Computed values

## Co10NiPtAl4 [Imm2]
N12 results
remark: doubtful: it includes the strain energy of another functional's geometry
mixing energy relative to Co5NiAl2 and Co5PtAl2 in the Amm2 structure: 2.728 meV/atom